r2SCAN gives an O vacancy near the interface of amorphous ZrO2 on amorphous SiO2 (2.7 Å into the amorphous SiO2 from interface 2, at a site bonded to 2 Si) (remark: one site in one model; shallow levels aren't counted) a lowest-formation-energy charge state with the Fermi level at the valence band edge of amorphous ZrO₂ of 2 e and a defect charge state with the Fermi level at the conduction band edge of amorphous ZrO₂ of 0.00 e.